Computed values

Crystal; Symmetry; Case; Functional; Theoretical E_g^dir (G0W0, no excitonic effects) [eV]
monoclinic Al4O15Sr6Y2; P2/c, no. 13; gap: G0W0; G0W0 from r²SCAN; 6.77